DFT results

HfCl4 adsorbed on a full inhibitor layer of 2,2,6,6-tetramethyl-3,5-heptanedione (enol) (bound by Hthd → C11H19O2* + ½ H2; 1.9 per nm²) on bare Ru(0001) (1.57 nm² cell, gas at 10 Pa) was studied in transition-state theory on optB88-vdW//r²SCAN+rVV10 (remark: not checked against measurements; with estimated vibrations), where its log10(equilibrium coverage) of the molecularly adsorbed species at 250 °C, as a fraction of sites and with reactions neglected equals -7.4. Bis(ethylcyclopentadienyl)ruthenium adsorbed on a full inhibitor layer of butyltrihydroxysilane (bound by Si(nBu)(OH)3 → SiC4H11O3* + H*; 2.8 per nm²) on methylated amorphous SiO2 with 2.8 × 10¹⁴ Si-CH3/cm² and 1.4 × 10¹⁴ OH/cm² (SiOCH model) (1.45 nm² cell, gas at 10 Pa) was studied in transition-state theory on rev-vdW-DF2//r²SCAN+rVV10 (remark: not checked against measurements; one patch of a glass that a learned potential made; the slab may have a lower form; with estimated vibrations), where its log10(equilibrium coverage) of the molecularly adsorbed species at 250 °C, as a fraction of sites and with reactions neglected equals -7.8. MoCl5 adsorbed on a full inhibitor layer of (dimethylamino)trimethylsilane (bound by SiMe3(NMe2) + H* → SiC3H9* + C2H7N; 2.0 per nm²), less one molecule per cell, on β-Si3N4(0001) with 6.0 OH and 6.0 NH per nm² (1.50 nm² cell, gas at 10 Pa) was studied in transition-state theory on HSE06-D3(BJ)//r²SCAN+rVV10 (remark: not checked against measurements; the slab has a lower form; with estimated vibrations), where its log10(equilibrium coverage) of the molecularly adsorbed species at 400 °C, as a fraction of sites and with reactions neglected equals -2.5. (1,3-cyclohexadiene)(p-cymene)ruthenium adsorbed on W(110) (clean surface) (1.13 nm² cell, gas at 10 Pa) was studied in transition-state theory on rev-vdW-DF2//r²SCAN+rVV10 (remark: this method missed its lab check on desorption; crowded by its periodic images; the adsorbed molecule has a nearly broken bond), where its log10(equilibrium coverage) of the molecularly adsorbed species at 250 °C, as a fraction of sites and with reactions neglected equals 0.0.